Computed values

Within SevenNet-l3i5 (machine-learned potential), Ti₂ZrTaN₄ (Pmm2, no. 25) is found to have an average volume per atom of 10.5 Å3/atom.
Within SG4, Al₂GeS (I4̄2d, no. 122) ((110) biaxial strain, ε = -0.5%) is found to have an average volume per atom of 21.4 Å3/atom.
Ga₂Li₂Se₃Te (C2, no. 5) ((010) biaxial strain, ε = +1%) was studied in r2SCAN meta-GGA, where its average volume per atom equals 25.1 Å3/atom.
Within DFT-LDA, CoNiO₂ (R3̄m, no. 166) is found to have an average volume per atom of 9.1 Å3/atom.